[ωB97M-V/SMD//B3LYP-D4] the aqueous cleavage of the Ti-O bond of Ti(OH)3-OTi(OH)3 (a cluster model of TiO2) by HF, 2 further explicit waters, etchant at 1 mol/L, a path on which the metal first binds the new group (remark: this method missed its lab check; the metal has fewer neighbors than in many solids, so may react far more easily than its film; the metal may hold too few waters; ωB97M-V's barriers on metals are below measured ones; forms with a further bridge, which can be much lower, were left out): gas-phase electronic contribution to the activation free energy at 25 °C = 107.1 kJ/mol, continuum solvation term of the activation Gibbs energy ΔG‡ at 25 °C = -71.2 kJ/mol, ΔZPE term of the free-energy barrier ΔG‡ at 25 °C = 9.6 kJ/mol, thermal correction to ΔH‡ at 25 °C (ZPE not included) = -6.1 kJ/mol, −TΔS contribution to ΔG‡ at 25 °C = 13.5 kJ/mol